DFT-r2SCAN run on Al2 Pd1 Ti3 [Cmmm, #65] (remark: metallic, and in good metals electrons carry most of the heat) finished: ratio of bulk modulus to shear modulus = 2.04, speed of longitudinal sound waves = 6.36 km/s, S-wave velocity VS = 3.46 km/s, average sound speed v_avg = 3.86 km/s, TD = 457 K, minimum lattice thermal conductivity κ_min = 1.2 W m⁻¹ K⁻¹
r2SCAN+rVV10 run on Cu1 In1 Te3 Zr1 [P2_1/m, #11] finished: ratio of bulk modulus to shear modulus = 2.62, speed of longitudinal sound waves = 2.80 km/s, S-wave velocity VS = 1.41 km/s, average sound speed v_avg = 1.58 km/s, TD = 154 K, minimum lattice thermal conductivity κ_min = 0.34 W m⁻¹ K⁻¹
r2SCAN+rVV10 run on C5H4BrCl2CuN [C2/c] finished: ratio of bulk modulus to shear modulus = 3.73, speed of longitudinal sound waves = 2.82 km/s, S-wave velocity VS = 1.25 km/s, average sound speed v_avg = 1.41 km/s, TD = 172 K, minimum lattice thermal conductivity κ_min = 0.49 W m⁻¹ K⁻¹
r2SCAN+rVV10 run on KCaCl3 [Pm-3m] finished: ratio of bulk modulus to shear modulus = 1.98, speed of longitudinal sound waves = 4.83 km/s, S-wave velocity VS = 2.65 km/s, average sound speed v_avg = 2.96 km/s, TD = 283 K, minimum lattice thermal conductivity κ_min = 0.58 W m⁻¹ K⁻¹
DFT-r2SCAN run on Fe8 Sc1 Ta3 [R3m, #160] (remark: metallic, and in good metals electrons carry most of the heat) finished: ratio of bulk modulus to shear modulus = 1.76, speed of longitudinal sound waves = 5.43 km/s, S-wave velocity VS = 3.08 km/s, average sound speed v_avg = 3.43 km/s, TD = 427 K, minimum lattice thermal conductivity κ_min = 1.1 W m⁻¹ K⁻¹
DFT-r2SCAN run on pyrochlore Sm2Ru2O7 finished: ratio of bulk modulus to shear modulus = 2.27, speed of longitudinal sound waves = 6.60 km/s, S-wave velocity VS = 3.48 km/s, average sound speed v_avg = 3.89 km/s, TD = 501 K, minimum lattice thermal conductivity κ_min = 1.4 W m⁻¹ K⁻¹
DFT-r2SCAN run on Al1 Ni4 Sb1 Zr2 [P-3m1, #164] (remark: metallic, and in good metals electrons carry most of the heat) finished: ratio of bulk modulus to shear modulus = 2.12, speed of longitudinal sound waves = 5.80 km/s, S-wave velocity VS = 3.12 km/s, average sound speed v_avg = 3.49 km/s, TD = 419 K, minimum lattice thermal conductivity κ_min = 1.1 W m⁻¹ K⁻¹
r2SCAN+rVV10 run on C2H6N4NaO4P [C2/c, #15] finished: ratio of bulk modulus to shear modulus = 2.49, speed of longitudinal sound waves = 4.60 km/s, S-wave velocity VS = 2.35 km/s, average sound speed v_avg = 2.63 km/s, TD = 371 K, minimum lattice thermal conductivity κ_min = 1.2 W m⁻¹ K⁻¹
r2SCAN+rVV10 run on Ca4Bi2O [I4/mmm] finished: ratio of bulk modulus to shear modulus = 1.47, speed of longitudinal sound waves = 4.25 km/s, S-wave velocity VS = 2.54 km/s, average sound speed v_avg = 2.81 km/s, TD = 282 K, minimum lattice thermal conductivity κ_min = 0.59 W m⁻¹ K⁻¹
DFT-r2SCAN run on ordered Hf0.5Ti0.5Pd3 [P4/mmm, #123] (remark: metallic, and in good metals electrons carry most of the heat) finished: ratio of bulk modulus to shear modulus = 2.10, speed of longitudinal sound waves = 5.22 km/s, S-wave velocity VS = 2.82 km/s, average sound speed v_avg = 3.14 km/s, TD = 377 K, minimum lattice thermal conductivity κ_min = 0.98 W m⁻¹ K⁻¹
DFT-r2SCAN run on hcp iridium (remark: metallic, and in good metals electrons carry most of the heat) finished: ratio of bulk modulus to shear modulus = 2.49, speed of longitudinal sound waves = 5.08 km/s, S-wave velocity VS = 2.60 km/s, average sound speed v_avg = 2.91 km/s, TD = 357 K, minimum lattice thermal conductivity κ_min = 0.97 W m⁻¹ K⁻¹ [expt.: Ir (fcc, Fm-3m): longitudinal speed of sound 5380 m/s (293 K), transverse speed of sound 3050 m/s, Debye temperature 425 K (0 K)]
r2SCAN+U run on CuNi2SbO6 [R3] finished: ratio of bulk modulus to shear modulus = 2.12, speed of longitudinal sound waves = 6.95 km/s, S-wave velocity VS = 3.74 km/s, average sound speed v_avg = 4.18 km/s, TD = 572 K, minimum lattice thermal conductivity κ_min = 1.7 W m⁻¹ K⁻¹
r2SCAN+rVV10 run on antifluorite sodium selenide finished: ratio of bulk modulus to shear modulus = 1.63, speed of longitudinal sound waves = 4.29 km/s, S-wave velocity VS = 2.49 km/s, average sound speed v_avg = 2.76 km/s, TD = 279 K, minimum lattice thermal conductivity κ_min = 0.59 W m⁻¹ K⁻¹
r2SCAN+U run on Cs1 F3 Fe1 [C2/c, #15] finished: ratio of bulk modulus to shear modulus = 2.58, speed of longitudinal sound waves = 4.16 km/s, S-wave velocity VS = 2.10 km/s, average sound speed v_avg = 2.36 km/s, TD = 276 K, minimum lattice thermal conductivity κ_min = 0.72 W m⁻¹ K⁻¹
DFT-r2SCAN run on Ca4IrAu [C2/c] (remark: metallic, and in good metals electrons carry most of the heat) finished: ratio of bulk modulus to shear modulus = 3.00, speed of longitudinal sound waves = 3.15 km/s, S-wave velocity VS = 1.51 km/s, average sound speed v_avg = 1.70 km/s, TD = 167 K, minimum lattice thermal conductivity κ_min = 0.37 W m⁻¹ K⁻¹
DFT-r2SCAN run on elemental mercury [P6/mmm, #191] (remark: metallic, and in good metals electrons carry most of the heat) finished: ratio of bulk modulus to shear modulus = 7.27, speed of longitudinal sound waves = 1.38 km/s, S-wave velocity VS = 0.47 km/s, average sound speed v_avg = 0.54 km/s, TD = 53 K, minimum lattice thermal conductivity κ_min = 0.14 W m⁻¹ K⁻¹ [expt.: Hg (solid): Debye temperature 71.9 K (mostly from low-temperature calorimetry); Hg (solid, R-3m): longitudinal speed of sound 1.7 km/s (solid, probably near melting point)]
DFT-r2SCAN run on YbCoC2 [Amm2] (remark: metallic, and in good metals electrons carry most of the heat) finished: ratio of bulk modulus to shear modulus = 1.59, speed of longitudinal sound waves = 5.58 km/s, S-wave velocity VS = 3.26 km/s, average sound speed v_avg = 3.62 km/s, TD = 475 K, minimum lattice thermal conductivity κ_min = 1.3 W m⁻¹ K⁻¹
DFT-r2SCAN run on C3 In1 Zr4 [P6_3/mmc, #194] (remark: metallic, and in good metals electrons carry most of the heat) finished: ratio of bulk modulus to shear modulus = 1.38, speed of longitudinal sound waves = 6.79 km/s, S-wave velocity VS = 4.12 km/s, average sound speed v_avg = 4.55 km/s, TD = 541 K, minimum lattice thermal conductivity κ_min = 1.3 W m⁻¹ K⁻¹
DFT-r2SCAN run on Ba3 Cu1 O9 Te2 [P-3m1, #164] (remark: metallic, and in good metals electrons carry most of the heat) finished: ratio of bulk modulus to shear modulus = 2.78, speed of longitudinal sound waves = 5.10 km/s, S-wave velocity VS = 2.52 km/s, average sound speed v_avg = 2.82 km/s, TD = 347 K, minimum lattice thermal conductivity κ_min = 0.96 W m⁻¹ K⁻¹
DFT-r2SCAN run on AgZn2WO6 [C2/m] finished: ratio of bulk modulus to shear modulus = 2.68, speed of longitudinal sound waves = 5.19 km/s, S-wave velocity VS = 2.59 km/s, average sound speed v_avg = 2.91 km/s, TD = 376 K, minimum lattice thermal conductivity κ_min = 1.1 W m⁻¹ K⁻¹
r2SCAN+rVV10 run on C8H20BNaO4 [P21212] finished: ratio of bulk modulus to shear modulus = 2.78, speed of longitudinal sound waves = 3.64 km/s, S-wave velocity VS = 1.79 km/s, average sound speed v_avg = 2.01 km/s, TD = 286 K, minimum lattice thermal conductivity κ_min = 0.92 W m⁻¹ K⁻¹
DFT-r2SCAN run on Al3 C4 Sc5 [P4/mbm, #127] (remark: metallic, and in good metals electrons carry most of the heat) finished: ratio of bulk modulus to shear modulus = 1.41, speed of longitudinal sound waves = 8.54 km/s, S-wave velocity VS = 5.16 km/s, average sound speed v_avg = 5.71 km/s, TD = 695 K, minimum lattice thermal conductivity κ_min = 1.8 W m⁻¹ K⁻¹
r2SCAN+rVV10 run on Cs2 S4 Zn3 [Ibam, #72] finished: ratio of bulk modulus to shear modulus = 1.73, speed of longitudinal sound waves = 3.82 km/s, S-wave velocity VS = 2.18 km/s, average sound speed v_avg = 2.42 km/s, TD = 247 K, minimum lattice thermal conductivity κ_min = 0.53 W m⁻¹ K⁻¹
DFT-r2SCAN run on Y6Ag5Ga [Cmmm] (remark: metallic, and in good metals electrons carry most of the heat) finished: ratio of bulk modulus to shear modulus = 2.27, speed of longitudinal sound waves = 4.14 km/s, S-wave velocity VS = 2.18 km/s, average sound speed v_avg = 2.44 km/s, TD = 253 K, minimum lattice thermal conductivity κ_min = 0.57 W m⁻¹ K⁻¹